When substitutional C neighboring interstitial Cr in diamond cubic silicon (charge 0, spin 2, about Cs symmetry, nucleus: Si with 3 Si at 2.31 to 2.36 Å and 1 Cr at 2.39 Å, 2.39 Å from the atom with the most spin) is calculated with DD-PBE0 on HSE06 geometries (remark: the isotropic part lacks core polarization), the isotropic ²⁹Si hyperfine parameter A_iso is 30.4 MHz and the anisotropic ²⁹Si hyperfine constant b (A∥ = a + 2b) is 3.16 MHz.